* interface of ZnSeTe (31.25% Te) with InGaP (50% In) (substrate: In0.625Ga0.375P(110)): HSE06 with spin–orbit coupling valence-band edge of ZnSe0.6875Te0.3125 above that of In0.5Ga0.5P 0.0190 eV, theoretical band gap E_g of ZnSe0.6875Te0.3125 1.88 eV, theoretical band gap E_g of In0.5Ga0.5P 1.78 eV
* LaAlO3(10−10) (rhombohedral perovskite structure) covered by Ru(0001): r2SCAN+rVV10 with HSE06 band edges n-type SBH 2.30 eV
* hexagonal Hf(10-11)/hexagonal InGaO3(10-10) contact: r2SCAN+rVV10 with HSE06 band edges (remark: this method failed a lab check: a barrier's change between two metals on one substrate) n-type SBH 0.0263 eV, p-type SBH 3.27 eV
* hexagonal Zn(0001) grown on tetragonal BaZrN2(001): r2SCAN+rVV10 d_min (film–substrate) 1.98 Å, interfacial dipole energy 2.32 eV
* hexagonal C(0001) grown on trigonal Ge2Sb2Te5(0001): r2SCAN+rVV10 d_min (film–substrate) 3.80 Å, interfacial dipole energy -0.336 eV
* Pm-3m ScAl3(110) on Pm-3m SmRh(110), fit 2: r2SCAN+rVV10 work of separation W_sep 2.93 J m-2, d_min (film–substrate) 2.38 Å, Φ(ScAl3) − Φ(SmRh) 0.698 eV
* orthorhombic TaNi3(001) grown on trigonal Ge2Sb2Te5(0001): r2SCAN+rVV10 (remark: this method failed a lab check: work of separation) work of separation W_sep 1.79 J m-2
* hexagonal MoTe2(0001) on top of monoclinic Ba2TiO4(010): r2SCAN+rVV10 with HSE06 band edges valence-band edge of MoTe2 above that of Ba2TiO4 0.829 eV, conduction-band edge of MoTe2 above that of Ba2TiO4 -3.73 eV
* monoclinic As2Te3(100) on top of rhombohedral ZrCl2(0001): r2SCAN+rVV10 with HSE06 band edges valence-band edge of As2Te3 above that of ZrCl2 -0.392 eV, conduction-band edge of As2Te3 above that of ZrCl2 -1.09 eV
* HfO2(010) [Pbca] grown on orthorhombic Si2N2O(110): r2SCAN+rVV10 work of separation W_sep 3.03 J m-2, d_min (film–substrate) 1.65 Å, interfacial dipole energy -0.349 eV
* Fm-3m BaTe(100) on P21/m ZrSe3(001): r2SCAN+rVV10 work of separation W_sep 0.320 J m-2, d_min (film–substrate) 3.54 Å, interfacial dipole energy -0.203 eV
* B1 KF(100) on top of tetragonal CaMoO4(001): r2SCAN+rVV10 with HSE06 band edges valence-band edge of KF above that of CaMoO4 -1.28 eV, conduction-band edge of KF above that of CaMoO4 2.30 eV